DFT results

Task: estimate the PBEsol result for K5CuSb2 (R-3m, No. 166) (+2.4% biaxial strain parallel to (0001)).
Answer: softest optical mode frequency at q = 0 (negative if unstable) 32.93 cm^-1

Q: What does PET-OMat-S (machine-learned potential) give for AgNiSb2 (P-3m1, No. 164)?
A: The softest optical mode frequency at q = 0 (negative if unstable) is 86.03 cm^-1.

Q: What does PET-OMAD-S (machine-learned potential) give for Li4Cl3Br (Cmmm) (-3% uniaxial strain along [100])?
A: The softest optical mode frequency at q = 0 (negative if unstable) is 94.78 cm^-1.

Task: estimate the PBE result for ScTlS2 (P6_3/mmc, No. 194).
Answer: softest optical mode frequency at q = 0 (negative if unstable) 32.40 cm^-1, mean electronic dielectric constant ε∞ 8.655 and polarization-averaged long-wavelength refractive index 2.942

Q: What does PBE give for strontium germanate (R32, No. 155)?
A: The softest optical mode frequency at q = 0 (negative if unstable) is -48.85 cm^-1.

Task: estimate the PBE result for frankdicksonite (barium fluoride) (ε_[111] = +1.6%, uniaxial).
Answer: softest optical mode frequency at q = 0 (negative if unstable) 154.4 cm^-1 and mean electronic dielectric constant ε∞ 2.326
Experimentally, unstrained BaF2 (Fm-3m) has an electronic permittivity of 2.16.

Q: What does PET-OMat-S+D3(BJ) (machine-learned potential) give for CaMg2As2 (P-3m1, No. 164) (-0.8% biaxial strain parallel to (0001))?
A: The softest optical mode frequency at q = 0 (negative if unstable) is 114.3 cm^-1.

Q: What does MACE-MPA-0 (machine-learned potential) give for HfTiS4 (P-4m2)?
A: The softest optical mode frequency at q = 0 (negative if unstable) is 25.10 cm^-1.

Q: What does PBEsol give for Ti3InN (Pm-3m, No. 221) (ε_[110] = +2.25%, uniaxial)?
A: The softest optical mode frequency at q = 0 (negative if unstable) is 152.3 cm^-1.

Task: estimate the PET-OMat-S (machine-learned potential) result for ScTiN2 (P4/mmm, No. 123) (external pressure of 5 GPa).
Answer: softest optical mode frequency at q = 0 (negative if unstable) 279.7 cm^-1

Task: estimate the PBE result for Ga4P2AsSb (Pm, No. 6).
Answer: softest optical mode frequency at q = 0 (negative if unstable) 47.35 cm^-1

Task: estimate the PBEsol result for CsAsCl4 (Cmmm, No. 65).
Answer: softest optical mode frequency at q = 0 (negative if unstable) -136.2 cm^-1, mean electronic dielectric constant ε∞ 3.470 and polarization-averaged long-wavelength refractive index 1.863

Task: estimate the MACE-MPA-0 (machine-learned potential) result for CdVO3 (Cmcm, No. 63).
Answer: softest optical mode frequency at q = 0 (negative if unstable) 61.24 cm^-1

Task: estimate the PBE result for rock-salt TiN (Fm-3m) (+3% uniaxial strain along [001], other dimensions held).
Answer: softest optical mode frequency at q = 0 (negative if unstable) 417.1 cm^-1

Task: estimate the LDA result for cuprite (cuprous oxide).
Answer: softest optical mode frequency at q = 0 (negative if unstable) 53.16 cm^-1

Task: estimate the vdW-DF-cx result for InAlAsSb (Pmm2, No. 25) (ε_[001] = +3.6%, uniaxial).
Answer: softest optical mode frequency at q = 0 (negative if unstable) 53.70 cm^-1

Task: estimate the PBEsol result for ScInN2 (R-3m) (+1.2% biaxial strain in the (0001) plane).
Answer: softest optical mode frequency at q = 0 (negative if unstable) 128.6 cm^-1

Q: What does LDA give for PbCdSeTe (R3m, No. 160) (ε_[0001] = -1.6%, uniaxial)?
A: The softest optical mode frequency at q = 0 (negative if unstable) is 62.22 cm^-1.

Task: estimate the PBEsol result for In2GaPAs2 (P3m1).
Answer: softest optical mode frequency at q = 0 (negative if unstable) 41.62 cm^-1

Q: What does SevenNet-l3i5 (machine-learned potential) give for Cu2CdZnO4 (P4/mmm)?
A: The softest optical mode frequency at q = 0 (negative if unstable) is 94.97 cm^-1.

Q: What does PBE give for CdCo6Ge6 (P6/mmm, No. 191)?
A: The softest optical mode frequency at q = 0 (negative if unstable) is -107.9 cm^-1.

Q: What does MACE-MPA-0 (machine-learned potential) give for Ba2YCu5S6 (C2/m)?
A: The softest optical mode frequency at q = 0 (negative if unstable) is 51.98 cm^-1.

Task: estimate the PBEsol+D3 result for trigonal Te (P3221) (+1.6% uniaxial strain along [11-20]).
Answer: softest optical mode frequency at q = 0 (negative if unstable) 76.83 cm^-1

Task: estimate the PBE result for CdPdO2 (P4/mmm, No. 123).
Answer: softest optical mode frequency at q = 0 (negative if unstable) -195.6 cm^-1

Task: estimate the GFN1-xTB (tight binding) result for WTiS2Se2 (Cm).
Answer: softest optical mode frequency at q = 0 (negative if unstable) 106.3 cm^-1

Task: estimate the SevenNet-l3i5 (machine-learned potential) result for lonsdaleite germanium (+0.75% biaxial strain parallel to (0001)).
Answer: softest optical mode frequency at q = 0 (negative if unstable) 66.23 cm^-1

Q: What does PBEsol give for alpha-alane (aluminum hydride)?
A: The softest optical mode frequency at q = 0 (negative if unstable) is 285.7 cm^-1.

Q: What does LDA give for Sr2HfSnO6 (I4/m, No. 87) ([110] axis strained by +2%, remaining dimensions unchanged)?
A: The softest optical mode frequency at q = 0 (negative if unstable) is -90.95 cm^-1.

Q: What does PET-MAD-S 1.6 (machine-learned potential) give for Ge7Si3 (R3m)?
A: The softest optical mode frequency at q = 0 (negative if unstable) is 46.76 cm^-1.

Q: What does LDA give for Ge3Si (P-6m2, No. 187) (ε_[0001] = +1%, uniaxial)?
A: The softest optical mode frequency at q = 0 (negative if unstable) is 53.92 cm^-1.

Q: What does PET-MAD-S 1.6 (machine-learned potential) give for Nb4CN3 (P3m1)?
A: The softest optical mode frequency at q = 0 (negative if unstable) is 62.04 cm^-1.

Q: What does r2SCAN give for Th2Pd (I4/mcm, No. 140) (in the Th2Cu lattice)?
A: The softest optical mode frequency at q = 0 (negative if unstable) is 64.40 cm^-1.